Task: estimate the PBEsol result for the band of the bend of OH bonded to Si (3 modes per cell) at the reacting site after the step O-H* + HfCl4 → O-HfCl3* + HCl on amorphous SiO2 surface carrying 4.1 × 10¹⁴ OH/cm² (simulation cell of 1.5 nm²) (remark: not checked against measurements; one small patch, and a learned potential made the glass; the product may have lower forms).
Answer: infrared intensity (per cell, field normal to the surface) 28 km/mol

Task: estimate the HSE06 result for wurtzite Al0.67Sc0.33N with Ca on 2.08% of the cation sites and O on 2.08% of the anion sites (stress-free, one quasi-random Al31Sc16CaN47O cell, single domain) (remark: not checked against measurements).
Answer: piezoelectric constant e33 2.70 C/m², piezoelectric constant e31 -0.74 C/m², piezoelectric constant e15 -0.24 C/m² and piezoelectric constant e31,f of a clamped film -2.59 C/m²

Task: estimate the PBEsol + Landauer transport result for Ta at the symmetric (11-21)[1-100] tilt GB in Ru (hcp) (dopant on Ru site, 2.39 dopant atoms/nm²) (remark: the same calculation in r2SCAN missed its lab check on pure metals' clean boundaries; may not be converged).
Answer: specific resistance added to the clean boundary's 0.097 fΩ m², specific resistance 0.495 fΩ m², mean electron reflection probability 43.6 % and Landauer conductance per area 0.8802 ×10¹⁵ S/m²

Q: What does RPBE give for H at an interstitial site (H(i)) in silver (Ag) (Fm-3m, no. 225) (remark: not checked against measurements)?
A: The formation energy relative to that of H's most stable site is 0.00 eV.

Q: What does rev-vdW-DF2 give for (CH3)2NNH2 adsorbed on Ir(111) already carrying 11.6 F adatoms per square nanometre (A = 1.03 nm²) (remark: this method missed its lab check on clean surfaces)?
A: The adsorption energy (negative if bound) is -3.93 eV and the change in adsorption energy from the clean surface (positive if weaker) is -2.09 eV.

Q: What does DD-PBE0 give for a single N-for-O substitution in a low-density model of amorphous InGaZnO4 at 4.75 g/cm³ (O position with first-shell Ga at 1.86, 1.89 Å and In at 2.23 Å in the undefected host, EF at the CB minimum, (1/2)N2 and (1/2)O2 as energy references) (remark: a learned potential made the glass; not checked against measurements, and a related check on crystals missed; one site in one model; includes a lasting rearrangement of the glass)?
A: The formation energy (charge +1) is 6.12 eV.

Task: estimate the PBEsol result for Ba2N (R-3m) (r2SCAN structure) (remark: without dispersion, so weakly bound layers or chains may lie too far apart).
Answer: mean Fermi velocity 3.06 ×10⁵ m/s

Task: estimate the rev-vdW-DF2 result for Ti(OMe)4 adsorbed on bare NiSi(010), in the setting Pnma, whose b is the shortest axis (non-dissociative adsorption, θ = 0.89 nm⁻²) (remark: not checked against measurements; may include a relaxation of the slab itself; partly dissociated, with a bond stretched by over 18%; the thin slab distorts; counts from the monomer, though the vapour can be largely dimers; the surface is metastable, as it has a lower form).
Answer: adsorption energy (negative if bound) -3.04 eV

Q: What does DD-PBE0 on r2SCAN geometries give for Ru_i in a-SiN:H ([H] = 20 at.%) (cell average, taking the minimum-energy configuration from each cell) (remark: not checked against measurements; the glass is a bond-switching model; charge or spin leaves the guest in some cells; the guest binds to a flaw of the glass in some cells; this method may prefer other sites)?
A: The transition level above valence band (+3/+2) is 0.55 eV.

Q: What does HSE06 give for Rh5Y (P6/mmm, no. 191) (DFT-r2SCAN optimised crystal structure)?
A: The mean Fermi velocity is 6.11 ×10⁵ m/s.

Task: estimate the ωB97M-V//ωB97X-D3(BJ) result for SnFBr⁺ → SnBr⁺ + F (gas phase) (remark: not checked against measurements).
Answer: dissociation energy at 0 K 2.03 eV

Task: estimate the ωB97X-D3(BJ) result for the reactant complex of the gas-phase reaction Hf(CH3O)3Cp + Si(NH2)4 → Hf(NHSi(NH2)3)(CH3O)3 + CpH (singlet; second reactant: a molecular model of an amino group; surface modeled: silicon nitride).
Answer: H-C distance (bond that the reaction forms) 2.74 Å and H-C Mayer bond order (bond that the reaction forms) 0.00

Q: What does r²SCAN give for rock salt Al0.67Sc0.33N with Ge on 6.25% of the cation sites and compensating vacancies on 2.08% of the cation sites (stress-free, one quasi-random Al28Sc16Ge3N48 cell) (remark: the same calculation in r2SCAN+rVV10 missed its lab check)?
A: The energy relative to the wurtzite phase is 165.0 meV per formula unit.

Q: What does r2SCAN+rVV10 give for monoclinic (P21/c) ZrO2 with Ge on 6.25% of cation sites, the dopants filling adjacent cation planes in turn, normal to the polar phase's b axis (fully relaxed Zr30Ge2O64 supercell) (remark: not checked against measurements)?
A: The shortest edge of the pseudocubic cell is 5.129 Å, the middle edge of the pseudocubic cell is 5.153 Å and the longest edge of the pseudocubic cell is 5.358 Å.

Task: estimate the r2SCAN+rVV10 result for aniline adsorbed on a-Al2O3 surface covered with fluorine at 7.2 atoms/nm² (supercell area of 1.11 nm²) (remark: includes a rearrangement of the surface; one patch of a glass that a learned potential made; the slab has a lower form).
Answer: change in the cell's dipole moment on adsorption (positive if its positive end points outward) 0.45 e Å, zero-point correction to the adsorption energy 0.10 eV and harmonic entropy of adsorption (250 °C, 1 bar) -193 J/(mol K)

Task: estimate the HSE06 on r2SCAN+rVV10 geometries result for a stack of MoS2, MoS2 and WS2 (bottom to top) in AbA CaC AcA stacking (sites lettered from the bottom, anions in capitals, strained to a common lattice) (remark: not checked against measurements).
Answer: valence band maximum relative to the vacuum above (at Γ) -5.752 eV, share of the valence band maximum on layer 1 from the bottom 16 %, share of the valence band maximum on layer 2 from the bottom 50 %, share of the valence band maximum on layer 3 from the bottom 33 %, conduction band minimum relative to the vacuum above (at K) -4.199 eV and share of the conduction band minimum on layer 1 from the bottom 0.00 %

Task: estimate the harmonic transition-state theory on optB88-vdW//rev-vdW-DF2 result for bond scission in CCHCHCHC* to give CHCHCHC* and a carbon adatom on the Ru/Si-terminated (110) facet of RuSi in its CsCl-type phase (remark: the same calculation in rev-vdW-DF2 missed its lab check on barriers).
Answer: log10 of the forward rate constant in s⁻¹ (200 °C) -4.3, log10 of the forward rate constant in s⁻¹ (300 °C) -1.3, log10 of the forward rate constant in s⁻¹ (400 °C) 0.8 and log10 of the backward rate constant in s⁻¹ (300 °C, per site at unit coverages) 5.4

Q: What does r2SCAN+rVV10 give for 4H-SiC(0001), with one H on each top Si atom, after adsorbing 3.1 HF per nm² (cell area 0.98 nm²) (remark: a rebuilt layer, which a real surface needn't reach; from a provisional projection; on the hexagonally stacked one of this polytype's two terraces)?
A: The mean ICOHP of the intact back bonds to C before the modification (surface Si bonded to 1 F of the added atoms) is -7.02 eV and the mean ICOHP of the intact back bonds to C after the modification (surface Si bonded to 1 F of the added atoms) is -7.49 eV.

Q: What does PBEsol + defect scattering theory give for off-center O on Ni's site in Ni2Al3 (P-3m1) (remark: not checked against measurements; another form has nearly the same energy)?
A: The residual resistivity in the dilute limit (averaged over directions) is 23.4 μΩ cm per at.%.

Q: What does RPBE give for Al substituting for Ni at the coincidence interface of NiAl(110) with Si-terminated 3C-SiC(111) (one antisite atom per 1.16 nm², matched at 10:14 surface cells, rotated by 10.9°, SiC strained by 1.4% and -0.6%) (remark: not checked against measurements; an idealized interface, with no sites tried inside the SiC)?
A: The segregation energy from a substitutional site in bulk NiAl (negative if bound) (most stable site) is -0.65 eV.

Task: estimate the scalar-relativistic r2SCAN result for an isolated neutral Li–O atom pair (lowest-energy electronic state found).
Answer: highest occupied orbital energy (0.25 Å apart) -2.90 eV, highest occupied orbital energy (0.3 Å apart) -3.12 eV, highest occupied orbital energy (0.35 Å apart) -3.32 eV, highest occupied orbital energy (0.4 Å apart) -3.48 eV, highest occupied orbital energy (0.45 Å apart) -3.59 eV and highest occupied orbital energy (0.5 Å apart) -3.66 eV

Task: estimate the r2SCAN+rVV10//rev-vdW-DF2 result for CH3C(CH)CH3(a) → CH3C(CH)CH2(a) + H(a) on the Cu(111) facet (remark: not checked against measurements).
Answer: reaction energy (each species adsorbed separately) 0.13 eV

Q: What does harmonic transition-state theory on RPBE//rev-vdW-DF2 give for *Al(CH3)Cl2 → *AlCl2 + *CH3 on the Al-terminated (110) facet of Al3Ti?
A: The log10 of the forward rate constant in s⁻¹ (200 °C) is 8.3, the log10 of the forward rate constant in s⁻¹ (300 °C) is 9.0, the log10 of the forward rate constant in s⁻¹ (400 °C) is 9.5, the log10 of the backward rate constant in s⁻¹ (300 °C, per site at unit coverages) is 10.6 and the log10 of the reaction probability per collision from the gas (300 °C) is -0.5.

Q: What does DLPNO-CCSD(T)/CBS//B3LYP-D4 plus ωB97M-V/SMD solvation with no outer waters give for the aqueous equilibrium [In(NH3)5(H2O)]³⁺ + NH3 ⇌ [In(NH3)6]³⁺ + H2O (remark: the same calculation in ωB97M-V/SMD missed its lab check; the method's mean absolute error on like measurements is 9.5 log units)?
A: The log10 of the binding constant at 25 °C is 4.4.